{"formula": "alpha-Al2O3", "sg": "R-3c", "case": "Ge on Al's site next to a vacancy of Al, charge 0, spin 1, about C1 symmetry, nucleus: Al with 6 O at 1.84 to 1.99 Å, 1.87 Å from the atom with the most spin, mean of 2 alike", "xc": "HSE", "remark": "the ground state is unsure; the isotropic part lacks core polarization", "principal ²⁷Al hyperfine coupling of smallest magnitude [MHz]": -8.49, "intermediate-magnitude principal value of the ²⁷Al hyperfine tensor [MHz]": -10.3, "principal ²⁷Al hyperfine coupling of largest magnitude [MHz]": -10.6}
{"formula": "AlN", "case": "P_Al, charge +1, spin 1/2, about Cs symmetry, nucleus: Al with 4 N at 1.86 to 1.93 Å, 3.15 Å from the atom with the most spin, mean of 2 alike", "xc": "HSE", "remark": "this charge is never the stable one; the isotropic part lacks core polarization", "principal ²⁷Al hyperfine coupling of smallest magnitude [MHz]": 23.2, "intermediate-magnitude principal value of the ²⁷Al hyperfine tensor [MHz]": 23.6, "principal ²⁷Al hyperfine coupling of largest magnitude [MHz]": 29.2}